DFT results

## Fe4Pd2Pt3 (space group C2/m, No. 12)
DFT-r2SCAN results
volume: 14.1 Å³ per atom

## BaCd11 (space group I41/amd, No. 141)
DFT-r2SCAN results
volume: 23.5 Å³ per atom

## ordered AlSb0.5P0.5 (space group I-42d, No. 122)
r²SCAN+rVV10 results
volume: 24.4 Å³ per atom

## Zr6NbRh5 (space group Immm, No. 71)
DFT-r2SCAN results
volume: 17.9 Å³ per atom